With r2SCAN meta-GGA, we obtain for Ge segregated to a substitutional site at the Σ5 (210)[001] STGB in fcc Cu (GB coverage: 1 Ge/(0.14 nm²), loading: tension along the GB normal, T: 0 K, lateral lattice: fixed, bicrystal: 30 sites, min. width: 3.6 Å, GB spacing: 12 Å) (remark: not checked against measurements) a change in the ideal tensile strength from the clean boundary's of -27.9 %.

Calculations on the gas-phase dissociation ZnMe(OAc) → ZnMe + OAc with B2GP-PLYP-D3(BJ)//ωB97X-D3(BJ) (remark: not checked against measurements) yield a bond dissociation energy at 0 K of 4.51 eV.

Calculations on carbon at an interstitial site (C_{i}) in diamond cubic Si (space group Fd-3m, cubic) (ground-state structure at each charge state q) with DD-r2SCAN yield a relaxation volume (charge 0) of 7.9 Å³, a slope of the formation energy with tensile biaxial strain in the (001) plane (charge 0, minimum over orientations) of -153 meV/%, a slope of the formation energy with tensile biaxial strain in the (001) plane (charge 0, maximum over orientations) of 120 meV/%, a slope of the formation energy with tensile strain under uniaxial stress along [110] (charge 0, minimum over orientations) of -72 meV/% and a slope of the formation energy with tensile strain under uniaxial stress along [110] (charge 0, maximum over orientations) of 105 meV/%.

With r2SCAN+rVV10, we obtain for the etch step (*O)2SiF2 + CF2(g) → (*O)SiF2-CF2-*O (CF2 inserting into the Si-O back bond) on hydroxylated α-quartz SiO2(0001) (9.7 geminal silanols/nm²) (computational cell spanning 1.44 nm² in the surface plane) a length of the new Si-C bond in the product of 1.88 Å and a length of the new O-C bond in the product of 1.38 Å.

With r2SCAN + T-matrix and Boltzmann transport, we obtain for hafnium at the carbon position (HfC) in 4H-SiC (4H structure at 300 K, Hf relaxed to an interstitial-like position next to the vacant hexagonal carbon site, defect charge +2, 1×10²⁰ defects per cm³, relaxation time approximation excluding scattering by free carriers) (remark: this method missed its lab check on dopants that give free carriers; the defect's scattering is probably a little low) a phonon frequency (below which 50% of the heat is carried) of 2.1 THz and a phonon mean free path (below which 50% of the heat is carried) of 1300 nm.

Calculations on a zinc-on-gallium antisite paired with a zinc-on-gallium antisite (ZnGa–ZnGa) in InGaZnO4 (space group P2/m, monoclinic) (Ga and Zn ordered in rows, charge +1, spin 3/2, about Cs symmetry, nucleus: In with 6 O at 2.16 to 2.23 Å, 3.14 Å from the atom with the most spin) with DD-PBE0 on HSE06 geometries (remark: the isotropic part lacks core polarization) yield an isotropic ¹¹⁵In hyperfine coupling a of -11.1 MHz and an axial ¹¹⁵In hyperfine coupling b (A∥ = a + 2b) of -0.18 MHz.

With PBE0-D3(BJ)//ωB97X-D3(BJ), we obtain for gaseous Si(tBu)F2 (name: (tert-butyl)difluorosilicon) (remark: this method's mean absolute error is over its lab check's limit) an adiabatic electron affinity of 1.59 eV.

With LDA on r2SCAN+rVV10 geometries, we obtain for the (100) 180° domain wall in orthorhombic Pca21 Hf0.5Zr0.5O2 (with the tetragonal pattern reversed and the polar layers in register, cations ordered in planes that alternate along c) (remark: not checked against measurements) a wall energy of 242 mJ/m² and a barrier for the whole wall to move one step (with oxygen crossing the cation plane) of 44.9 mJ/m².

Calculations on octafluorocyclobutane adsorbed on bare CoSi2(111), ending in a Si-Co-Si trilayer (not dissociated, surface concentration 0.91E14 cm-2) with r2SCAN+rVV10 yield a shortest nonbonded distance from adsorbate F to surface Si of 3.47 Å.

With ωB97M-V//ωB97X-D3(BJ), we obtain for the gas-phase dissociative ionization e⁻ + Ga(O)Me → GaMe⁺ + O + 2 e⁻ (remark: not checked against measurements) a thermochemical threshold energy at 0 K of 12.04 eV.

Calculations on a free-standing 0.76 nm thick (100) film of Rh (space group Fm-3m) (4 atomic layers, with 6.9 Cl atoms/nm² adsorbed in an ordered layer on the top face, 300 K, current along [011]) with r2SCAN meta-GGA (remark: not checked against measurements; for the clean film: magnetic here, unlike the bulk, perhaps spuriously; for the clean film: functionals differ widely on its moments) yield a ratio to the clean film's ballistic conductance (along the same crystal direction) of 0.820.

With r2SCAN meta-GGA, we obtain for MoSi2 (space group I4/mmm) (C11b structure, in tension along [100], other stresses relaxed) a lowest phonon frequency (over a small supercell's wavevectors without the translations, negative if imaginary, at 10% tensile strain) of 3.87 THz and a lowest phonon frequency (over a small supercell's wavevectors without the translations, negative if imaginary, at 12.5% tensile strain) of 2.77 THz.

With ωB97M-V//ωB97X-D3(BJ), we obtain for the gas-phase dissociative electron attachment e⁻ + GaH3(NMe3) → GaH2(NMe3)⁻ + H (remark: not checked against measurements) a thermochemical threshold energy at 0 K of 3.01 eV.

Calculations on an O atom (bonded to 1 In and 3 Zn; 3.53 Å from the defect) at interstitial H (charge -1; as H on metal; nearest metals Zn at 1.7 Å, In at 2.0 Å, Zn at 2.4 Å, Zn at 3.1 Å and Ga at 3.3 Å) in amorphous indium gallium zinc oxide with an atomic ratio of In:Ga:Zn = 1:1:4 with r2SCAN meta-GGA (remark: not checked against measurements; a learned potential made the glass; usually not the lowest form at this charge; without the cell's charged background, about 0.2 eV higher per unit of positive charge; with the core hole its sign may differ) yield an initial-state O 1s binding-energy shift (relative to its element's mean in the defect-free film) of -0.26 eV and an initial-state O 1s binding-energy shift (relative to the same atom without the defect) of 0.04 eV.

Calculations on TiN (space group Fm-3m, cubic) ((110)[1-10] shear at a constant hydrostatic pressure of 8 GPa, other stress components relaxed, stress and strain relative to the hydrostatic state) with r2SCAN meta-GGA (remark: past the first instability in r2SCAN) yield a shortest Ti-N distance (among the unstrained crystal's neighbours, at the highest stress) of 1.97 Å and a longest Ti-N distance (among the unstrained crystal's neighbours, at the highest stress) of 2.40 Å.

With LAK on r2SCAN geometries, we obtain for an O atom (bonded to 4 In; 2.68 Å from the defect) at an O vacancy holding one H (charge +1; as H on metal; the missing O was bonded to 1 In and 3 Zn; nearest metals Zn at 2.0 Å, Zn at 2.1 Å, Zn at 2.4 Å, In at 2.5 Å and In at 3.0 Å) in amorphous In-Ga-Zn oxide (In:Ga:Zn = 3:1:1) (remark: such values missed their lab check; a learned potential made the glass) a quadrupole coupling C_Q of ¹⁷O of -2.27 MHz.

With harmonic transition-state theory on RPBE//rev-vdW-DF2, we obtain for the reaction Co(iPr-amd)2* → Co(CH3CH(CH2)NC(CH3)NCH(CH3)CH3)(iPr-amd)* + H* on Al/Co-terminated CoAl(110) (iPr-amd: N,N'-diisopropylacetamidinate) (remark: the program warned about an electronic state; may be bound too weakly, as this method favours another spin; the reactant is unbound in this method, so this means little) a log10 of the forward rate constant in s⁻¹ (200 °C) of -4.3, a log10 of the forward rate constant in s⁻¹ (300 °C) of -1.8 and a log10 of the forward rate constant in s⁻¹ (400 °C) of -0.1.

With PBE0-D3(BJ)/SMD//B3LYP-D4, we obtain for H2PO4⁻-induced splitting of SiF3-OSi(OH)3 (SiO2 model cluster) at its Si–O bond under aqueous conditions (1 M etchant, 3 more waters treated explicitly, associative channel) (remark: this method missed its lab check; the change with temperature is unreliable) a log10 of the Eyring rate per bond in s⁻¹ (80 °C, 1 mol/L of etchant) of 6.6 and a log10 of the Eyring rate per bond in s⁻¹ (160 °C, 1 mol/L of etchant) of 7.7.

With ωB97M-V//ωB97X-D3(BJ), we obtain for gaseous FeH(CO)3⁺ (triplet, cation of: tricarbonylhydridoiron) (remark: the singlet is spin-contaminated, so the true gap is probably about twice this) an electronic energy of the singlet relative to the triplet of 0.48 eV.

Calculations on layered hexagonal (held flat) GaN with Sc on 50% of the cation sites (clamped to the wurtzite phase's (0001) plane at -2% biaxial strain, one quasi-random Ga24Sc24N48 cell) with r2SCAN meta-GGA (remark: not checked against measurements) yield an energy relative to the wurtzite film of 308.3 meV per formula unit.

Calculations on the 180° domain wall on (21-30) in wurtzite Al0.083Ga0.917N (an IDB* with a kink every 2½ cells, whose step moves those kinks, one random arrangement of 216 sites) with HSE06 on r2SCAN+rVV10 geometries (remark: not checked against measurements) yield a wall energy of 366 mJ/m².

Calculations on interstitial Zn in BN (space group F-43m) (charge +2, no free-carrier scattering) with r2SCAN + T-matrix and Boltzmann transport (remark: this method missed its lab check on dopants that give free carriers; the defect's scattering is probably a little low) yield a lattice thermal conductivity at 300 K (1e17 defects/cm³) of 809 W/(m K), a lattice thermal conductivity at 300 K (1e18 defects/cm³) of 773 W/(m K), a lattice thermal conductivity at 300 K (1e19 defects/cm³) of 594 W/(m K) and a lattice thermal conductivity at 300 K (1e20 defects/cm³) of 249 W/(m K).

Calculations on the reaction O-H* + AlCl3 → O-AlCl2* + HCl (first ligand exchange) on La2O3 (0001) (hexagonal, hydroxylated, 10.0 OH/nm²) (cell cross-section 1.20 nm² parallel to the surface) with ωB97M-V//r2SCAN+rVV10 (remark: r2SCAN+rVV10 missed its lab check on barriers; the saddle may be that of another motion) yield an activation barrier (from an intermediate) of 1.34 eV, a transition-state energy (relative to the separated reactants) of -2.85 eV, a reverse barrier (from an intermediate) of 1.04 eV and an overall barrier (largest rise from any state to a later one, desorption included) of 1.74 eV.

Calculations on TiAl3 (space group I4/mmm) with r2SCAN meta-GGA yield a mean Bader charge of Ti of 0.90 e and a mean Bader charge of Al of -0.30 e.

Calculations on the MnP-type RhSi(011) slab in which one Rh atom 0.5 Å below the Si-terminated surface is replaced by Cu (lattice parameters b < a < c) with rev-vdW-DF2 yield a height of Cu above the clean surface's top atoms of -0.53 Å, a displacement of Cu from the lattice site of 0.06 Å, a distance from Cu to the nearest Si of 2.36 Å, a distance from Cu to the nearest Rh of 2.75 Å, a Bader charge of Cu of -0.06 e and a largest displacement of a host atom of 0.14 Å.

Calculations on an O atom (bonded to 3 In and 1 Zn; 3.12 Å from the defect) at an O vacancy holding two H (charge +2; as one H on metal and a hydroxyl; the missing O was bonded to 4 In and 1 Zn; nearest metals Zn at 2.0 Å, In at 2.3 Å, In at 2.6 Å, In at 2.7 Å and In at 2.8 Å) in amorphous indium zinc oxide with an atomic In:Zn ratio of 5:1 with r2SCAN meta-GGA (remark: not checked against measurements; a learned potential made the glass; without the cell's charged background, about 0.2 eV higher per unit of positive charge; with the core hole its sign may differ) yield an initial-state O 1s binding-energy shift (relative to its element's mean in the defect-free film) of 0.32 eV and an initial-state O 1s binding-energy shift (relative to the same atom without the defect) of 0.07 eV.

With RPBE on r2SCAN geometries, we obtain for Rh on W's site in amorphous WN (mean over sites) (remark: not checked against measurements; a learned potential made the glass; some hops differ from the host atom's; sites were chosen for an easy hop of the host's atom) a binding energy to a neighbouring W vacancy (positive if they attract) of -0.33 eV.

Calculations on an extra Cu atom in amorphous SiO2 of low density (charge +2, Fermi level at mid-gap, mean over cells' lowest sites) with DD-PBE0 on r2SCAN geometries (remark: not checked against measurements; the glass is a bond-switching model) yield a solution energy (against a free Cu atom) of -0.02 eV.

With scalar-relativistic r2SCAN, we obtain for an isolated pair of neutral C and Ar atoms (lowest electronic state found, spin-unrestricted) a net number of unpaired spins (0.1 Å apart) of 4, a net number of unpaired spins (0.125 Å apart) of 2, a net number of unpaired spins (0.15 Å apart) of 2, a net number of unpaired spins (0.2 Å apart) of 0.00, a net number of unpaired spins (0.25 Å apart) of 0.00 and a net number of unpaired spins (0.3 Å apart) of 0.00.

Calculations on the gas-phase reaction RuO4 + SiH3OH → RuO3(OSiH3)(OH) (second reactant: a molecular model of a lone silanol, in its smallest model; surface modeled: silica) with ωB97M-V//ωB97X-D3(BJ) yield a Eckart tunneling factor at the highest transition state (100 °C) of 2, a Eckart tunneling factor at the highest transition state (200 °C) of 1.5, a Eckart tunneling factor at the highest transition state (300 °C) of 1.3 and a Eckart tunneling factor at the highest transition state (400 °C) of 1.2.

Calculations on SiH3SiHSiH3/C54-TiSi2(131) (Si/Ti-terminated, axis convention a < b < c) with optB88-vdW//rev-vdW-DF2 (remark: the same calculation in rev-vdW-DF2 missed its lab check) yield a formation energy (against SiH4(g) and H2(g)) of -2.11 eV.

Calculations on dichlorobis(cyclopentadienyl)hafnium adsorbed on a full inhibitor layer of butanethiol (bound by BuSH + OH* → C4H9S* + H2O; 3.3 per nm²), less one molecule per cell, on non-crystalline HfO2 with 6.7 surface OH groups per square nanometer (cell footprint 1.19 nm²) with rev-vdW-DF2//r2SCAN+rVV10 (remark: not checked against measurements; one patch of a glass that a learned potential made) yield a molecular adsorption energy (negative if bound) of -0.77 eV.